Computed values

| formula | space group | system | theory | mean atomic volume [Å^3/atom] |
|---|---|---|---|---|
| FeMn2CSn | P4/mmm | -1.5% uniaxial strain along [100] | CHGNet 0.3.0 (machine-learned potential) | 11.8 |
| TiZr2Ba3O9 | P4/mmm, #123 | - | GGA-PBEsol | 14.0 |
| PbCsClI2 | Pmmm, #47 | at 3 GPa | GGA-PBE | 39.4 |
| CuCrAsI | R3m | - | CHGNet 0.3.0 (machine-learned potential) | 24.6 |
| Ni4TiAs2 | P42/mnm, #136 | - | MACE-MPA-0 (machine-learned potential) | 13.1 |
| ordered InP0.5As0.5 | R-3m, #166 | - | GFN1-xTB (tight binding) | 19.6 |
| BiSbSe3 | C2, #5 | - | GGA-PBEsol | 26.9 |
| ordered CdSe0.5Te0.5 | P-6m2, #187 | at 6 GPa | PET-MAD-S 1.6 (machine-learned potential) | 23.7 |